| Formula | Space group | Case | Method | Remark | Result |
|---|---|---|---|---|---|
| InGaZnO4 | P2/m | S atom occupying an O lattice site, Ga and Zn ordered in rows, charge +1, spin 1/2, on the O site with 2 Ga and 2 Zn at a mean 2.03 Å, about Cs symmetry, nucleus: Zn with 4 O at 1.91 to 2.02 Å and 1 S at 2.46 Å, 2.46 Å from the atom with the most spin | PBEsol on HSE06 geometries | this charge is never the stable one | zinc-67 nuclear quadrupole coupling constant (NQCC) -6.52 MHz; N↑ − N↓ in the atom's Voronoi cell 0.057 electrons |
| AlCl3 adsorbed on low-cristobalite SiO2(101) with a surface Si–H density of 4.9 nm⁻² | - | undissociated, 0.61 molecules/nm² | rev-vdW-DF2//r²SCAN+rVV10 | not checked against measurements; counts from the monomer, though the vapour can be largely dimers | E_slab+ads − E_slab − E_ads,free -0.82 eV |